Computed values

cation-deficient rocksalt Al$_{0.67}$Sc$_{0.33}$N with 6.25% Ge and 2.08% compensating vacancies on the cation sublattice, fully relaxed Al$_{28}$Sc$_{16}$Ge$_3$N$_{48}$ supercell, one special quasi-random structure by LDA (remark: not checked against measurements) => unit-cell dimension a 4.184 angstrom
Zn-Zr co-doped wurtzite AlN with 16.7% Zn and 16.7% Zr on the cation sites, (0001)-oriented film at -1% biaxial strain, single Al$_{32}$Zn$_8$Zr$_8$N$_{48}$ special quasirandom structure by PBEsol (remark: not checked against measurements) => unit-cell dimension a 3.193 angstrom, c-axis lattice parameter 5.105 angstrom
Si-alloyed polar Pca2₁ HfO$_2$ with Si on 6.25% of cation sites, (111)-oriented film at -1% biaxial strain, single Hf$_{30}$Si$_2$O$_{64}$ special quasirandom structure by r²SCAN (remark: not checked against measurements) => unit-cell dimension a 5.282 angstrom, cell length b 4.983 angstrom, c-axis lattice parameter 5.026 angstrom
AlN:B,Y (16.7 and 16.7 cat%, respectively), layered hexagonal structure with the layers fixed flat, fully relaxed Al$_{32}$B$_8$Y$_8$N$_{48}$ supercell, one special quasi-random structure by r2SCAN+rVV10 (remark: not checked against measurements) => unit-cell dimension a 3.365 angstrom, c-axis lattice parameter 4.509 angstrom
TiO$_2$ (rutile), C2/m film in (111) orientation, epitaxial strain η = -1%, ideal rutile axes labeled so that a ≤ b by PBEsol (remark: not checked against measurements; its symmetry isn't settled) => length of lattice vector a 4.560 angstrom, unit-cell dimension b 4.560 angstrom, c-axis lattice constant 2.943 angstrom, volume per formula unit 30.59 Å3, largest absolute difference between a cell angle and 90° 0.7 °
rutile TiO2 with 2 In for Ti and 2 F for O in 8 formula units, lowest arrangement found, stress-free, space group Amm2, the ideal rutile cell's axes a ≤ b by PBEsol (remark: not checked against measurements) => length of lattice vector a 4.705 angstrom, unit-cell dimension b 4.705 angstrom, c-axis lattice constant 3.048 angstrom, volume per formula unit 33.67 Å3, largest absolute difference between a cell angle and 90° 3.6 °
layered hexagonal Al$_{0.67}$Sc$_{0.33}$N doped with 16.7 cat% Ga, held flat, epitaxially strained to the (0001) plane of the wurtzite phase at -1% biaxial strain, single Al$_{24}$Sc$_{16}$Ga$_8$N$_{48}$ SQS by r2SCAN+rVV10 (remark: not checked against measurements) => unit-cell dimension a 3.237 angstrom, c-axis lattice parameter 4.632 angstrom
w-ZnO, (0001) film, -1% epitaxial strain by r²SCAN (remark: not checked against measurements) => unit-cell dimension a 3.203 angstrom, c-axis lattice parameter 5.264 angstrom
Ba-substituted perovskite SrTiO$_3$ (6 Ba on Sr sites per 8 formula units), stress-free SQS, one configuration, sp. gr. Cm, pseudocubic c ≥ b ≥ a by r2SCAN+rVV10 (remark: not checked against measurements) => length of lattice vector a 3.973 angstrom, unit-cell dimension b 3.980 angstrom, c-axis lattice constant 3.980 angstrom, volume per formula unit 62.93 Å3, mean angle subtended at a shared anion by adjacent octahedral cations 173.0 °, largest absolute difference between a cell angle and 90° 0.1 °
AlN:Be,Hf (4.17 and 4.17 cat%, respectively), layered hexagonal structure with the layers fixed flat, fully relaxed Al$_{44}$Be$_2$Hf$_2$N$_{48}$ supercell, one special quasi-random structure by LDA (remark: not checked against measurements) => unit-cell dimension a 3.281 angstrom, c-axis lattice parameter 4.141 angstrom
scandium-doped wurtzite GaN (50% of cation sites) with dopants only in alternate basal planes, fully relaxed Ga$_{24}$Sc$_{24}$N$_{48}$ supercell by PBEsol => unit-cell dimension a 3.359 angstrom, c-axis lattice parameter 5.222 angstrom
Ca-doped zincblende Al$_{0.67}$Sc$_{0.33}$N (18.8% cation substitution) with charge-compensating vacancies on 6.25% of the N sites, fully relaxed Al$_{23}$Sc$_{16}$Ca$_9$N$_{45}$ supercell, one special quasi-random structure by LDA (remark: not checked against measurements) => unit-cell dimension a 4.632 angstrom